FeIn4 (space group Im-3m), spins 120° spiral
functional: rVV10
density of states within about 0.4 eV of the Fermi level: 0.730 states/eV per atom
largest spin moment on one atom: 1.721 μB